First-principles data

PBEsol on rescaled r2SCAN geometries gives a free-standing [110] nanowire (d = 1.21 nm) of OsAl intermetallic (Pm3̄m) (periodic Al₁₈Os₁₈ cell of 36 atoms, current parallel to the wire, at 300 K) (remark: not checked against measurements; functionals differ widely on its moments) a ballistic conductance of 5.73 G₀, a ballistic conductance per cross-sectional area of 0.389 ×10¹⁵ S/m², a ratio to the bulk's ballistic conductance per area of 0.284, a ratio to the bulk's conductivity (at the same constant relaxation time) of 0.0662 and a share of the ballistic conductance in the majority spin channel of 52 %. PBEsol on rescaled r2SCAN geometries predicts that a free-standing [101̄0] nanowire (d = 0.82 nm) of tantalum disilicide (P6₂22) (periodic Ta₁₀Si₂₀ cell of 30 atoms, current parallel to the wire, at 300 K) (remark: not checked against measurements) has a ballistic conductance (Fermi level shifted by -0.2 eV) of 3.06 G₀, a ballistic conductance (Fermi level shifted by -0.1 eV) of 3.12 G₀, a ballistic conductance (Fermi level shifted by +0.1 eV) of 2.90 G₀ and a ballistic conductance (Fermi level shifted by +0.2 eV) of 3.21 G₀. DFT-r2SCAN gives a free-standing 0.62 nm diameter [0001] nanowire of Pt2Al3 (P-3m1) (10 atoms per repeat, as Al6Pt4, 300 K, current along the wire) (remark: not checked against measurements; gapped, so only thermal carriers conduct and the value is very unsure) a ballistic conductance of 0.0824 G₀, a ballistic conductance per cross-sectional area of 0.0208 ×10¹⁵ S/m², a ratio to the bulk's ballistic conductance per area of 0.0649 and a ratio to the bulk's conductivity (at the same constant relaxation time) of 0.0288.